In5PAs4 [I-4m2] / DFT-HSE06 / calculated smallest direct gap: 0.533 eV
ZnCd3Se2Te2 [Cmm2, orthorhombic] / DFT-HSE06 / calculated smallest direct gap: 1.422 eV
BaBiO2I [I4mm, tetragonal] / DFT (LDA) / calculated smallest direct gap: 2.070 eV
GaBP2 [P3m1, trigonal], +2.4% biaxial strain in the (10-10) plane, other dimensions held / sX-LDA / calculated smallest direct gap: 1.247 eV